Relaxed structures from a DFT study of these cases:
- interstitial P in Ni3Si (Pm-3m)
- a neutral Ni vacancy in Ni3Si (Pm-3m)
- P trapped at a vacancy of Ni in Ni3Si (Pm-3m)
- a neutral Si vacancy in Ni3Si (Pm-3m)
- P trapped at a vacancy of Si in Ni3Si (Pm-3m)
- P migration by the interstitial mechanism in Ni3Si (Pm-3m); on the way P takes a site of Ni and pushes that atom out

They can include metastable forms, forms that only their symmetry keeps from distorting, and reference structures, such as a clean host or a free molecule. Many lattices were held, and may come from another functional. Learned potentials proposed many of the starting structures, and made any amorphous part.

A supercell (81 Ni, 1 P and 27 Si atoms), relaxed in r2SCAN:
109
Lattice="10.3966 0 0 0 10.3966 0 0 0 10.3966" pbc="T T T"
Si 6.932 3.488 0.004
Ni 5.219 5.231 0.004
Ni 8.643 5.231 0.004
Si 0 6.92 0.001
Si 3.467 6.921 0
Ni 1.731 8.766 0.073
P 1.735 0.517 0.522
Ni 0.08 1.628 1.629
Ni 3.387 1.629 1.629
Ni 1.733 6.894 1.593
Ni 5.152 3.443 1.737
Ni 8.708 3.443 1.737
Ni 6.931 5.145 1.743
Ni 3.469 5.218 1.733
Ni 10.394 5.219 1.732
Ni 5.244 10.386 1.745
Ni 8.62 10.386 1.744
Ni 6.931 1.76 1.76
Ni 5.228 6.915 1.76
Ni 8.633 6.915 1.761
Ni 3.49 8.636 1.763
Ni 6.931 8.649 1.756
Ni 10.373 8.634 1.766
Ni 1.732 3.547 1.874
Ni 1.732 10.242 2.412
Ni 5.153 1.737 3.443
Ni 8.708 1.737 3.443
Si 6.932 0.004 3.487
Ni 1.733 1.876 3.548
Si 0.012 3.489 3.489
Si 3.454 3.489 3.489
Si 6.932 3.465 3.464
Ni 5.201 5.176 3.464
Ni 8.663 5.176 3.464
Ni 1.733 5.3 3.501
Si 3.521 6.895 3.48
Si 6.931 6.905 3.474
Si 10.342 6.895 3.481
Ni 1.734 8.324 3.511
Ni 5.221 8.657 3.484
Ni 8.64 8.658 3.484
Si 3.623 10.389 3.557
Si 10.239 10.389 3.558
Ni 1.733 10.351 5.045
Ni 6.931 1.743 5.144
Ni 5.219 0.004 5.231
Ni 8.642 0.004 5.231
Ni 3.469 1.733 5.219
Ni 10.394 1.732 5.219
Ni 5.201 3.464 5.176
Ni 8.663 3.464 5.176
Ni 3.471 5.206 5.206
Ni 6.931 5.189 5.189
Ni 10.393 5.206 5.207
Ni 5.211 6.919 5.196
Ni 8.652 6.919 5.195
Ni 3.472 8.648 5.21
Ni 10.392 8.649 5.208
Ni 6.931 8.653 5.211
Ni 1.733 3.501 5.302
Ni 1.733 6.939 5.318
Si 0 0 6.92
Si 3.467 0 6.92
Ni 1.733 1.592 6.895
Ni 5.23 1.761 6.915
Ni 8.633 1.761 6.915
Si 3.522 3.481 6.895
Si 6.932 3.474 6.905
Si 10.342 3.481 6.896
Ni 5.212 5.196 6.919
Ni 8.652 5.195 6.919
Ni 1.733 5.318 6.94
Si -0.001 6.938 6.939
Si 3.468 6.939 6.939
Si 6.932 6.923 6.923
Ni 5.19 8.643 6.923
Ni 8.676 8.642 6.922
Si 6.932 10.395 6.887
Ni 1.733 8.754 6.963
Ni 1.734 3.51 8.325
Ni 3.491 1.764 8.633
Ni 10.373 1.765 8.633
Ni 3.472 5.209 8.649
Ni 10.392 5.208 8.649
Ni 5.19 6.922 8.644
Ni 8.676 6.922 8.643
Ni 6.932 8.627 8.628
Ni 5.268 10.395 8.581
Ni 8.598 10.395 8.58
Ni 6.931 1.756 8.65
Ni 5.221 3.484 8.658
Ni 8.64 3.484 8.658
Ni 6.931 5.211 8.654
Ni 0.001 8.674 8.674
Ni 3.467 8.674 8.674
Ni 1.734 0.074 8.768
Ni 1.733 6.963 8.754
Ni 1.733 2.406 10.241
Si 3.857 10.301 10.299
Si 10.009 10.301 10.3
Ni 5.243 1.745 10.386
Ni 8.62 1.744 10.386
Si 3.621 3.557 10.388
Si 10.241 3.557 10.39
Ni 1.733 5.045 10.351
Si 6.932 6.887 10.395
Ni 5.267 8.582 10.395
Ni 8.599 8.581 10.395
Si 6.933 10.384 10.384

A supercell (81 Ni, 1 P and 27 Si atoms), relaxed in r2SCAN:
109
Lattice="10.3966 0 0 0 10.3966 0 0 0 10.3966" pbc="T T T"
Ni 8.664 1.736 0.011
Si 3.465 6.925 0.004
Ni 1.864 1.705 0.062
Ni 5.069 1.705 0.06
P 3.457 0.719 1.731
Ni 6.967 1.719 1.732
Ni 10.36 1.725 1.732
Ni 3.47 2.692 1.735
Ni 8.661 3.505 1.732
Ni 1.434 3.573 1.732
Ni 5.501 3.572 1.731
Ni 3.466 5.117 1.733
Ni 6.968 5.34 1.732
Ni 10.359 5.341 1.733
Ni 1.831 6.954 1.732
Ni 5.103 6.956 1.733
Ni 8.661 6.963 1.733
Ni 6.944 8.586 1.732
Ni 10.383 8.575 1.732
Ni 3.464 8.804 1.733
Ni 1.515 10.31 1.733
Ni 5.401 10.314 1.732
Ni 8.669 10.364 1.732
Ni 1.863 1.706 3.405
Ni 5.07 1.707 3.407
Si 6.957 0.001 3.484
Si 10.367 0 3.488
Ni 8.663 1.736 3.453
Si 6.965 3.476 3.489
Si 10.361 3.476 3.487
Ni 1.714 5.236 3.474
Ni 5.214 5.234 3.475
Ni 8.664 5.206 3.476
Si 3.465 6.925 3.462
Si 6.948 6.935 3.483
Si 10.378 6.935 3.485
Ni 1.73 8.637 3.491
Ni 5.2 8.639 3.49
Ni 8.664 8.67 3.474
Si 3.463 3.603 3.698
Si 3.467 10.249 3.849
Ni 0.014 1.735 5.147
Ni 6.915 1.738 5.149
Ni 8.662 0.015 5.201
Ni 1.716 3.461 5.187
Ni 5.211 3.463 5.188
Ni 8.665 3.455 5.204
Ni 6.943 5.186 5.207
Ni 10.385 5.186 5.207
Ni 3.465 5.256 5.235
Ni 1.693 6.921 5.225
Ni 5.238 6.921 5.222
Ni 8.665 6.93 5.209
Ni 6.947 8.669 5.198
Ni 10.381 8.671 5.199
Ni 1.695 10.395 5.236
Ni 5.239 10.395 5.236
Ni 3.466 1.74 5.279
Ni 3.467 8.566 5.285
Si 6.969 0.01 6.931
Si 10.358 0.009 6.931
Ni 8.664 1.736 6.93
Ni 1.681 1.752 6.93
Ni 5.251 1.752 6.931
Si 3.464 3.489 6.932
Si 6.951 3.46 6.932
Si 10.376 3.46 6.932
Ni 1.714 5.168 6.931
Ni 5.215 5.17 6.931
Ni 8.665 5.193 6.931
Si 3.465 6.892 6.931
Si 6.947 6.924 6.931
Si 10.381 6.925 6.931
Ni 1.692 8.66 6.93
Ni 5.244 8.658 6.93
Ni 8.664 8.67 6.931
Si 3.467 10.381 6.931
Ni 3.466 1.74 8.583
Ni 3.465 5.256 8.627
Ni 1.694 6.922 8.636
Ni 5.238 6.921 8.637
Ni 3.467 8.566 8.574
Ni 1.695 10.395 8.627
Ni 5.239 10.395 8.627
Ni 8.663 0.015 8.662
Ni 0.014 1.735 8.713
Ni 6.915 1.738 8.712
Ni 1.716 3.461 8.678
Ni 5.211 3.463 8.678
Ni 8.665 3.455 8.659
Ni 6.943 5.186 8.656
Ni 10.385 5.187 8.657
Ni 8.665 6.93 8.652
Ni 6.948 8.669 8.666
Ni 10.381 8.67 8.663
Si 3.467 10.248 10.012
Si 3.463 3.603 10.167
Si 6.957 0.001 10.378
Si 10.367 0 10.373
Si 6.966 3.476 10.373
Si 10.36 3.476 10.375
Ni 1.715 5.237 10.389
Ni 5.214 5.237 10.389
Ni 8.664 5.207 10.387
Si 6.948 6.936 10.379
Si 10.379 6.935 10.377
Ni 1.731 8.637 10.371
Ni 5.199 8.638 10.371
Ni 8.665 8.67 10.389

A supercell (81 Ni, 1 P and 27 Si atoms), relaxed in r2SCAN:
109
Lattice="10.3966 0 0 0 10.3966 0 0 0 10.3966" pbc="T T T"
Ni 1.734 1.681 0.007
Ni 5.144 1.722 0.031
Ni 8.697 1.715 0.017
Si 6.936 3.476 0.027
Si 3.471 6.939 0.009
Si 10.389 6.942 0.001
Ni 1.726 8.75 0.006
Ni 1.734 5.095 0.078
Ni 3.403 1.053 1.733
Ni 0.038 1.165 1.733
Ni 6.938 1.832 1.731
Ni 2.84 3.186 1.733
Ni 0.769 3.294 1.734
Ni 5.192 3.5 1.732
Ni 8.744 3.474 1.732
Ni 6.944 5.194 1.732
Ni 3.518 5.356 1.734
Ni 10.344 5.394 1.732
Ni 1.745 6.986 1.736
Ni 5.201 6.968 1.733
Ni 8.648 6.971 1.733
Ni 6.931 8.559 1.733
Ni 3.487 8.798 1.734
Ni 10.363 8.774 1.735
P 1.697 10.164 1.734
Ni 8.458 10.349 1.733
Ni 5.425 10.351 1.732
Ni 5.144 1.722 3.433
Ni 8.697 1.715 3.447
Si 6.936 3.476 3.438
Ni 1.732 5.097 3.389
Si 6.93 0 3.502
Ni 1.734 1.676 3.46
Ni 5.224 5.226 3.475
Ni 8.646 5.217 3.472
Si 3.47 6.94 3.457
Si 6.934 6.93 3.472
Si 10.389 6.942 3.465
Ni 5.2 8.663 3.479
Ni 8.66 8.664 3.482
Ni 1.723 8.753 3.464
Si 3.566 3.518 3.715
Si 10.295 3.492 3.687
Si 3.561 10.359 3.698
Si 10.293 10.371 3.675
Ni 6.925 1.729 5.149
Ni 1.726 6.912 5.111
Ni 3.476 1.74 5.248
Ni 10.386 1.736 5.243
Ni 1.732 3.468 5.226
Ni 5.254 3.475 5.219
Ni 8.612 3.471 5.217
Ni 0.001 5.215 5.208
Ni 3.465 5.231 5.215
Ni 6.934 5.221 5.21
Ni 5.201 6.933 5.206
Ni 8.667 6.929 5.205
Ni 0.001 8.637 5.219
Ni 3.459 8.627 5.215
Ni 6.93 8.65 5.204
Ni 5.229 10.393 5.247
Ni 8.63 10.393 5.249
Ni 1.731 10.392 5.259
Si 6.931 -0.001 6.932
Ni 1.73 1.744 6.931
Ni 5.241 1.747 6.931
Ni 8.619 1.748 6.931
Si 3.479 3.492 6.931
Si 6.934 3.48 6.931
Si 10.381 3.488 6.932
Ni 1.729 5.245 6.931
Ni 5.199 5.206 6.93
Ni 8.669 5.203 6.931
Si 0.001 6.924 6.932
Si 3.464 6.928 6.931
Si 6.933 6.926 6.932
Ni 1.732 8.592 6.931
Ni 5.201 8.648 6.931
Ni 8.658 8.644 6.931
Si 3.475 10.374 6.932
Si 10.383 10.376 6.933
Ni 3.475 1.739 8.615
Ni 10.387 1.737 8.62
Ni 1.732 3.468 8.633
Ni 5.253 3.475 8.641
Ni 8.613 3.471 8.645
Ni 3.465 5.23 8.645
Ni 0.002 8.636 8.645
Ni 3.459 8.626 8.647
Ni 1.731 10.391 8.608
Ni 5.229 10.392 8.617
Ni 8.631 10.392 8.615
Ni 6.926 1.73 8.712
Ni 0.001 5.215 8.656
Ni 6.934 5.22 8.652
Ni 5.201 6.932 8.657
Ni 8.667 6.929 8.658
Ni 6.931 8.65 8.66
Ni 1.727 6.912 8.754
Si 3.566 3.518 10.147
Si 10.296 3.493 10.177
Si 3.559 10.359 10.166
Si 10.294 10.37 10.189
Si 6.93 0 10.361
Ni 5.223 5.226 10.389
Ni 8.646 5.217 10.391
Si 6.933 6.93 10.391
Ni 5.199 8.662 10.385
Ni 8.662 8.664 10.382

A supercell (81 Ni, 1 P and 27 Si atoms), relaxed in r2SCAN:
109
Lattice="10.3966 0 0 0 10.3966 0 0 0 10.3966" pbc="T T T"
Si 6.906 3.495 0
Si 10.367 6.958 0
Ni 1.722 8.644 0
Ni 5.191 8.674 0.004
Ni 10.043 1.465 1.475
Ni 1.997 3.82 1.459
Ni 3.521 1.739 1.733
Ni 5.139 3.511 1.747
Ni 8.698 3.452 1.72
Ni 0.012 5.166 1.717
Ni 6.94 5.174 1.732
Ni 3.539 5.414 1.745
Ni 8.689 6.922 1.731
Ni 5.262 6.951 1.731
Ni 3.47 8.64 1.743
Ni 6.91 8.601 1.733
Ni 10.35 8.728 1.747
Ni 1.732 10.344 1.739
Ni 8.446 10.323 1.747
Ni 5.218 10.395 1.743
Ni 6.883 1.797 1.797
Ni 1.668 6.98 1.798
P 1.438 2.031 2.032
Ni 5.136 1.745 3.511
Ni 8.696 1.717 3.455
Si 3.526 3.531 3.532
Si 6.927 3.473 3.474
Si 10.319 3.544 3.545
Ni 1.748 5.164 3.451
Ni 5.226 5.221 3.481
Ni 8.655 5.208 3.464
Si 6.94 6.921 3.475
Si 10.389 6.936 3.474
Si 3.466 6.956 3.495
Ni 5.224 8.636 3.48
Ni 8.639 8.634 3.482
Ni 1.72 8.725 3.51
Si 3.59 10.273 3.502
Si 10.331 10.335 3.533
Si 6.904 10.395 3.496
Ni 2.005 1.471 3.822
Ni 0.014 1.716 5.167
Ni 6.939 1.73 5.174
Ni 1.749 3.453 5.168
Ni 5.228 3.48 5.223
Ni 8.655 3.463 5.209
Ni 0.004 5.208 5.209
Ni 3.474 5.207 5.207
Ni 6.94 5.203 5.204
Ni 1.734 6.922 5.174
Ni 5.205 6.93 5.214
Ni 8.66 6.922 5.204
Ni 3.474 8.648 5.221
Ni 10.383 8.635 5.221
Ni 6.93 8.657 5.214
Ni 5.213 10.389 5.222
Ni 8.655 10.388 5.208
Ni 3.541 1.745 5.421
Ni 1.722 10.324 5.413
Ni 8.689 1.73 6.922
Si 6.941 3.475 6.922
Si 10.389 3.474 6.937
Ni 1.734 5.174 6.923
Ni 5.205 5.214 6.931
Ni 8.66 5.204 6.923
Si 3.47 6.932 6.933
Si 6.932 6.93 6.931
Si 10.388 6.923 6.923
Ni 5.199 8.663 6.944
Ni 8.649 8.657 6.931
Si 6.932 10.391 6.933
Ni 5.266 1.73 6.954
Ni 1.669 1.797 6.98
Si 3.466 3.496 6.959
Ni 1.734 8.603 6.952
Si 3.49 10.37 6.967
Si 10.368 10.395 6.957
Ni 3.47 1.742 8.641
Ni 6.912 1.732 8.605
Ni 5.225 3.48 8.637
Ni 8.639 3.481 8.634
Ni 3.474 5.221 8.649
Ni 10.383 5.221 8.636
Ni 1.734 6.954 8.601
Ni 10.383 8.638 8.639
Ni 1.721 10.395 8.642
Ni 8.641 10.389 8.649
Ni 5.192 0.003 8.675
Ni 10.349 1.746 8.724
Ni 1.72 3.51 8.729
Ni 6.93 5.213 8.657
Ni 5.199 6.943 8.664
Ni 8.649 6.93 8.658
Ni 3.463 8.675 8.676
Ni 6.919 8.662 8.663
Ni 1.727 1.733 10.343
Ni 8.452 1.746 10.325
Si 3.591 3.5 10.274
Si 10.33 3.531 10.336
Ni 1.721 5.419 10.323
Si 10.361 10.276 10.275
Ni 5.219 1.743 10.394
Ni 5.214 5.221 10.39
Ni 8.655 5.206 10.389
Si 6.932 6.931 10.393
Si 3.491 6.967 10.373
Ni 8.64 8.65 10.39
Si 3.482 10.38 10.38
Si 6.897 10.373 10.373

A supercell (81 Ni, 1 P and 27 Si atoms), relaxed in r2SCAN:
109
Lattice="10.3966 0 0 0 10.3966 0 0 0 10.3966" pbc="T T T"
Ni 5.171 8.671 0.015
Si 6.945 10.38 0.007
Ni 5.142 0.053 1.733
P 1.944 1.135 1.73
Ni 6.979 1.649 1.73
Ni 10.323 1.797 1.736
Ni 3.709 2.015 1.742
Ni 1.684 3.495 1.735
Ni 5.389 3.488 1.732
Ni 8.64 3.49 1.733
Ni 3.516 5.065 1.733
Ni 6.898 5.2 1.733
Ni 10.391 5.306 1.733
Ni 1.942 6.861 1.73
Ni 8.415 6.885 1.734
Ni 5.114 6.957 1.732
Ni 10.312 8.016 1.735
Ni 6.897 8.736 1.732
Ni 3.35 8.856 1.731
Ni 0.867 9.908 1.729
Ni 8.775 10.317 1.733
Ni 5.171 8.671 3.45
Ni 5.264 1.741 3.499
Ni 8.654 1.717 3.474
Si 6.951 3.477 3.488
Si 10.355 3.521 3.475
Ni 1.749 5.164 3.486
Ni 5.208 5.218 3.473
Ni 8.649 5.206 3.472
Si 3.47 6.936 3.481
Si 6.89 6.934 3.478
Ni 1.699 8.596 3.494
Ni 8.663 8.613 3.475
Si 6.946 10.38 3.459
Ni 1.764 1.888 3.619
Si 3.532 3.538 3.559
Si 0.003 6.849 3.609
Si 3.546 10.37 3.578
Si 10.27 10.37 3.678
Ni 1.738 10.389 5.149
Ni 3.502 1.73 5.225
Ni 6.94 1.741 5.219
Ni 10.386 1.745 5.221
Ni 5.215 3.48 5.215
Ni 8.659 3.464 5.191
Ni 3.479 5.225 5.215
Ni 6.93 5.203 5.206
Ni 10.395 5.17 5.219
Ni 1.732 6.925 5.222
Ni 5.199 6.938 5.196
Ni 8.651 6.913 5.225
Ni 6.919 8.645 5.179
Ni 3.469 8.65 5.217
Ni 5.23 10.388 5.221
Ni 8.614 10.387 5.241
Ni 1.754 3.496 5.314
Ni 10.38 8.648 5.255
Si 10.391 0.002 6.932
Ni 1.74 1.665 6.928
Ni 5.215 1.739 6.93
Ni 8.663 1.747 6.932
Si 3.495 3.481 6.93
Si 6.941 3.47 6.932
Si 10.382 3.466 6.931
Ni 5.209 5.213 6.931
Ni 8.656 5.176 6.931
Ni 1.738 5.254 6.93
Si 3.479 6.938 6.931
Si 6.917 6.929 6.932
Si 10.387 6.912 6.931
Ni 8.62 8.648 6.931
Ni 1.742 8.693 6.931
Ni 5.209 8.655 6.931
Si 3.48 10.387 6.931
Si 6.915 10.389 6.932
Ni 1.753 3.497 8.544
Ni 3.499 1.73 8.633
Ni 6.939 1.741 8.647
Ni 10.386 1.745 8.639
Ni 5.215 3.48 8.647
Ni 3.478 5.223 8.646
Ni 10.395 5.17 8.643
Ni 1.732 6.923 8.64
Ni 8.652 6.913 8.636
Ni 10.379 8.648 8.609
Ni 3.469 8.651 8.643
Ni 5.23 10.389 8.64
Ni 8.611 10.386 8.623
Ni 8.658 3.464 8.674
Ni 6.93 5.202 8.658
Ni 5.198 6.938 8.668
Ni 6.919 8.645 8.685
Ni 1.738 10.391 8.713
Ni 1.763 1.897 10.242
Si 10.268 10.37 10.181
Si 3.535 3.536 10.307
Si 0.004 6.848 10.255
Si 3.545 10.369 10.281
Ni 5.253 1.741 10.365
Ni 8.659 1.717 10.39
Si 6.951 3.476 10.375
Si 10.354 3.521 10.389
Ni 1.749 5.159 10.377
Ni 5.207 5.218 10.39
Ni 8.649 5.208 10.393
Si 3.47 6.934 10.38
Si 6.89 6.934 10.386
Ni 1.698 8.595 10.365
Ni 8.664 8.611 10.39

A supercell (80 Ni, 1 P and 27 Si atoms), relaxed in r2SCAN:
108
Lattice="10.3966 0 0 0 10.3966 0 0 0 10.3966" pbc="T T T"
P 1.734 1.732 0.001
Ni 5.275 1.732 0
Ni 8.582 1.732 0
Si 6.93 3.474 0
Si 3.606 3.604 0
Si 10.256 3.604 -0.001
Ni 5.237 5.237 0
Ni 8.625 5.236 0
Ni 1.733 5.274 -0.001
Si 3.474 6.929 0
Si 6.932 6.93 0
Si 10.388 6.929 0
Ni 1.733 8.582 0
Ni 5.237 8.623 0
Ni 8.625 8.624 0
Si 3.607 10.256 0
Si 10.254 10.255 0
Si 6.93 10.387 0
Ni 1.733 0.019 1.577
Ni 0.018 1.731 1.579
Ni 3.447 1.733 1.582
Ni 1.732 3.442 1.579
Ni 5.197 0 1.739
Ni 8.665 0 1.739
Ni 5.199 3.465 1.74
Ni 8.663 3.464 1.74
Ni 0.002 5.196 1.738
Ni 3.465 5.196 1.739
Ni 0.002 8.663 1.739
Ni 3.465 8.663 1.74
Ni 6.93 1.731 1.788
Ni 6.931 5.196 1.755
Ni 1.733 6.928 1.789
Ni 5.196 6.93 1.755
Ni 8.668 6.93 1.755
Ni 6.931 8.667 1.755
Ni 1.731 1.729 3.406
Si 0.004 0.003 3.462
Si 3.46 0.004 3.461
Si 6.931 0.004 3.483
Ni 5.143 1.731 3.453
Ni 8.718 1.731 3.452
Si 0.005 3.459 3.462
Si 3.461 3.46 3.463
Si 6.932 3.461 3.483
Ni 1.732 5.14 3.452
Ni 5.194 5.193 3.476
Ni 8.671 5.193 3.475
Si 0.005 6.93 3.483
Si 3.462 6.93 3.483
Si 6.932 6.931 3.478
Ni 1.732 8.717 3.452
Ni 5.194 8.67 3.475
Ni 8.671 8.67 3.475
Ni 1.731 0.02 5.198
Ni 5.192 0.009 5.198
Ni 8.671 0.009 5.198
Ni 0.021 1.73 5.198
Ni 3.442 1.73 5.198
Ni 6.931 1.732 5.198
Ni 1.732 3.44 5.198
Ni 5.192 3.455 5.198
Ni 8.672 3.454 5.198
Ni 0.011 5.191 5.198
Ni 3.455 5.191 5.198
Ni 6.932 5.194 5.198
Ni 1.732 6.929 5.198
Ni 5.195 6.931 5.198
Ni 8.67 6.93 5.198
Ni 0.01 8.67 5.198
Ni 3.455 8.671 5.198
Ni 6.931 8.668 5.198
Si 0.004 0.004 6.935
Si 3.46 0.004 6.935
Si 6.931 0.004 6.913
Ni 5.142 1.732 6.943
Ni 8.718 1.731 6.944
Si 0.004 3.459 6.935
Si 3.46 3.46 6.933
Si 6.931 3.461 6.913
Ni 1.732 5.141 6.944
Ni 5.193 5.193 6.92
Ni 8.671 5.192 6.921
Si 0.005 6.93 6.914
Si 3.461 6.931 6.913
Si 6.932 6.931 6.918
Ni 1.732 8.718 6.944
Ni 5.193 8.67 6.921
Ni 8.671 8.67 6.921
Ni 1.731 1.728 6.99
Ni 6.929 1.731 8.608
Ni 6.931 5.196 8.641
Ni 1.732 6.929 8.608
Ni 5.195 6.93 8.641
Ni 8.669 6.93 8.641
Ni 6.931 8.666 8.641
Ni 5.198 0 8.658
Ni 8.664 0 8.658
Ni 5.199 3.465 8.657
Ni 8.663 3.464 8.657
Ni 0.002 5.196 8.658
Ni 3.465 5.197 8.657
Ni 0.002 8.664 8.658
Ni 3.465 8.664 8.657
Ni 1.731 0.021 8.822
Ni 0.018 1.731 8.819
Ni 3.446 1.734 8.816
Ni 1.731 3.442 8.814

A supercell (80 Ni, 1 P and 27 Si atoms), relaxed in r2SCAN:
108
Lattice="10.3966 0 0 0 10.3966 0 0 0 10.3966" pbc="T T T"
Ni 5.253 1.733 0
Ni 8.585 1.744 0
Si 1.754 1.754 0
Si 6.927 3.473 0
Si 3.578 3.577 0
Si 10.286 3.574 0
Ni 5.225 5.224 0
Ni 8.634 5.219 0
Ni 1.734 5.252 0
Si 3.474 6.926 0
Si 6.926 6.925 0
Si 10.393 6.907 0
Ni 1.745 8.583 0
Ni 5.22 8.633 0
Ni 8.634 8.633 0.001
P 10.248 10.248 0
Si 3.575 10.285 0
Si 6.908 10.392 0
Ni 1.725 0.01 1.599
Ni 0.011 1.725 1.601
Ni 3.458 1.731 1.632
Ni 1.732 3.457 1.632
Ni 5.194 -0.001 1.74
Ni 8.671 0.002 1.722
Ni 5.2 3.463 1.741
Ni 8.664 3.461 1.743
Ni 0 5.194 1.74
Ni 3.464 5.199 1.741
Ni 6.932 5.196 1.749
Ni 5.197 6.931 1.749
Ni 8.671 6.931 1.744
Ni 0.003 8.67 1.721
Ni 3.462 8.663 1.743
Ni 6.932 8.67 1.744
Ni 6.929 1.726 1.778
Ni 1.726 6.928 1.778
Ni 1.724 1.722 3.411
Si 0.004 0.004 3.472
Si 3.458 0.002 3.46
Si 6.93 0.001 3.482
Ni 5.162 1.73 3.464
Ni 8.704 1.724 3.456
Si 0.003 3.458 3.46
Si 3.46 3.459 3.464
Si 6.932 3.46 3.482
Ni 1.731 5.161 3.463
Ni 5.195 5.194 3.473
Ni 8.667 5.195 3.473
Si 0.002 6.929 3.482
Si 3.461 6.931 3.482
Si 6.933 6.932 3.473
Ni 1.724 8.704 3.456
Ni 5.196 8.667 3.473
Ni 8.674 8.673 3.466
Ni 1.732 0.015 5.199
Ni 5.192 0.004 5.199
Ni 8.668 0.004 5.199
Ni 0.015 1.731 5.198
Ni 3.443 1.729 5.199
Ni 6.932 1.73 5.199
Ni 1.73 3.442 5.199
Ni 5.193 3.458 5.199
Ni 8.669 3.455 5.199
Ni 0.005 5.191 5.199
Ni 3.458 5.192 5.199
Ni 6.931 5.195 5.199
Ni 1.731 6.932 5.198
Ni 5.196 6.931 5.199
Ni 8.667 6.934 5.199
Ni 0.005 8.668 5.199
Ni 3.456 8.668 5.198
Ni 6.934 8.666 5.199
Si 0.004 0.003 6.925
Si 3.458 0.002 6.937
Si 6.93 0.001 6.915
Ni 5.162 1.73 6.934
Ni 8.705 1.724 6.941
Si 0.003 3.458 6.937
Si 3.46 3.459 6.933
Si 6.932 3.46 6.916
Ni 1.731 5.161 6.934
Ni 5.195 5.194 6.924
Ni 8.667 5.196 6.924
Si 0.002 6.929 6.915
Si 3.461 6.931 6.915
Si 6.933 6.932 6.924
Ni 1.724 8.704 6.941
Ni 5.196 8.667 6.924
Ni 8.674 8.673 6.932
Ni 1.723 1.722 6.986
Ni 6.929 1.725 8.619
Ni 6.932 5.196 8.648
Ni 1.726 6.928 8.618
Ni 5.197 6.931 8.648
Ni 5.195 -0.001 8.657
Ni 8.671 0.002 8.676
Ni 5.2 3.463 8.656
Ni 8.664 3.461 8.654
Ni 0 5.194 8.657
Ni 3.464 5.199 8.656
Ni 8.671 6.931 8.653
Ni 0.003 8.67 8.676
Ni 3.462 8.663 8.654
Ni 6.932 8.67 8.653
Ni 1.726 0.01 8.798
Ni 0.011 1.725 8.797
Ni 3.457 1.731 8.765
Ni 1.732 3.457 8.765

A supercell (81 Ni, 1 P and 26 Si atoms), relaxed in r2SCAN:
108
Lattice="10.3966 0 0 0 10.3966 0 0 0 10.3966" pbc="T T T"
Si 3.478 -0.001 0
Si 6.918 -0.001 0
Ni 1.727 1.727 0
Ni 5.198 1.732 0
Ni 8.669 1.727 0
Si 0 3.477 0
Si 3.467 3.466 0
Si 6.929 3.466 0
Ni 1.733 5.197 0
Ni 5.198 5.198 0
Ni 8.663 5.197 0
Si 0 6.917 0
Si 3.467 6.929 0
Si 6.929 6.929 0
Ni 1.729 8.668 0
Ni 5.198 8.662 0
Ni 8.668 8.667 0
P -0.001 10.395 0
Ni 5.198 -0.001 1.734
Ni 8.669 -0.001 1.728
Ni 0 1.727 1.729
Ni 3.462 1.728 1.729
Ni 6.934 1.728 1.729
Ni 1.729 3.462 1.729
Ni 5.198 3.464 1.733
Ni 8.667 3.462 1.73
Ni 0 5.197 1.734
Ni 3.465 5.198 1.733
Ni 6.932 5.198 1.733
Ni 1.729 6.933 1.729
Ni 5.198 6.931 1.733
Ni 8.667 6.933 1.73
Ni 0 8.668 1.727
Ni 3.462 8.667 1.73
Ni 6.934 8.666 1.73
Ni 1.727 10.395 1.728
Si 3.467 -0.001 3.467
Si 6.929 -0.001 3.467
Ni 1.729 1.728 3.463
Ni 5.198 1.732 3.465
Ni 8.667 1.728 3.463
Si 0 3.466 3.467
Si 3.465 3.464 3.465
Si 6.932 3.464 3.465
Ni 1.733 5.198 3.465
Ni 5.198 5.197 3.466
Ni 8.664 5.198 3.465
Si 0 6.928 3.467
Si 3.464 6.931 3.465
Si 6.932 6.931 3.465
Ni 1.728 8.666 3.463
Ni 5.198 8.663 3.465
Ni 8.668 8.667 3.463
Si 0 10.395 3.479
Ni 1.733 -0.001 5.199
Ni 8.663 -0.001 5.199
Ni 0 1.732 5.199
Ni 3.465 1.732 5.198
Ni 6.932 1.732 5.199
Ni 1.733 3.464 5.198
Ni 5.198 3.465 5.199
Ni 8.663 3.464 5.199
Ni 0 5.197 5.199
Ni 3.466 5.198 5.199
Ni 6.931 5.198 5.199
Ni 1.732 6.931 5.198
Ni 5.198 6.93 5.198
Ni 8.664 6.931 5.199
Ni 0 8.662 5.199
Ni 3.464 8.663 5.198
Ni 6.932 8.663 5.199
Ni 5.198 10.395 5.199
Si 3.467 -0.001 6.93
Si 6.929 -0.001 6.93
Ni 1.729 1.728 6.934
Ni 5.198 1.732 6.932
Ni 8.667 1.728 6.934
Si 0 3.466 6.93
Si 3.465 3.464 6.932
Si 6.932 3.464 6.932
Ni 1.732 5.197 6.932
Ni 5.198 5.197 6.931
Ni 8.664 5.197 6.932
Si 0 6.928 6.93
Si 3.464 6.931 6.932
Si 6.932 6.931 6.932
Ni 1.729 8.666 6.934
Ni 5.198 8.663 6.932
Ni 8.668 8.667 6.934
Si 0 10.395 6.918
Ni 5.198 -0.001 8.663
Ni 0 1.726 8.668
Ni 3.462 1.728 8.668
Ni 6.934 1.728 8.668
Ni 1.729 3.462 8.668
Ni 5.198 3.464 8.664
Ni 8.667 3.462 8.668
Ni 0 5.197 8.663
Ni 3.465 5.197 8.664
Ni 6.932 5.198 8.664
Ni 1.729 6.933 8.668
Ni 5.198 6.931 8.664
Ni 8.667 6.933 8.668
Ni 0 8.668 8.67
Ni 3.463 8.666 8.667
Ni 6.933 8.666 8.667
Ni 1.728 10.395 8.669
Ni 8.668 10.395 8.67
